DFT results

| formula | symmetry | case | method | result |
|---|---|---|---|---|
| TiNb5Ge2 | Amm2 | - | DFT-r2SCAN | mean separation ⟨d⟩ between niobium and its 11 closest neighbors 2.880 Å |
| Pt2B | P63/mmc | Cl substituting for B, 1 in 8 | optB86b-vdW | electronic density of states near the Fermi level (within about 0.4 eV) 0.445 states/eV per atom |